Calculated properties

We ran PBEsol on HSE06 geometries on the Si–B complex (Si_Al–B_Al) in 2H-aluminum nitride (charge 0, spin 1/2, about C1 symmetry, nucleus: Al with 4 N at 1.89 to 1.94 Å, 3.09 Å from the atom with the most spin) and found that its quadrupole coupling constant CQ(²⁷Al) is -2.27 MHz and its net unpaired spin inside the atomic Voronoi polyhedron is 0.018 electrons.